Simulation summary

(11$\bar{2}$0) hexagonal PSbZr$_2$ surface [#194], t$_{film}$ = 9.5 Å / hybrid DFT (HSE06) / D(E) averaged from about 0.2 eV below to about 0.2 eV above E$_F$ 0.327 states/eV per atom
monoclinic PtSe$_4$ (platinum selenide) [#14], atomically thin sheet, N = 2 layers / rVV10 / D(E) averaged from about 0.2 eV below to about 0.2 eV above E$_F$ 0.365 states/eV per atom
(1 1 0) cubic intermetallic Y$_2$ZnIn surface [#225], t$_{film}$ = 7.7 Å / DFT (PBEsol) (remark: doubtful) / D(E) averaged from about 0.2 eV below to about 0.2 eV above E$_F$ 0.871 states/eV per atom
(10$\bar{1}$0) hexagonal rhodium monoboride surface [#194], t$_{film}$ = 5.8 Å / r²SCAN+rVV10 / D(E) averaged from about 0.2 eV below to about 0.2 eV above E$_F$ 0.198 states/eV per atom